DFT results

At the hybrid DFT (HSE06) level, a P-for-N substitution complexed with a P-for-N substitution (P_N–P_N) in wurtzite GaN (charge +1, spin 1/2, about Cs symmetry, nucleus: Ga with 3 N at 1.92 to 1.93 Å and 1 P at 2.23 Å, 2.23 Å from the atom with the most spin, mean of 2 alike) (remark: this charge is never the stable one) shows a C_Q(⁶⁹Ga) of 10.3 MHz, an electric field gradient asymmetry parameter of 0.14, a net spin within the atom's Voronoi cell of 0.000 electrons, a s contribution to the site's PAW-sphere spin magnetisation of -0.002 electrons, a p-orbital spin population in the atom's PAW sphere of -0.004 electrons and a d-orbital spin population in the atom's PAW sphere of 0.003 electrons.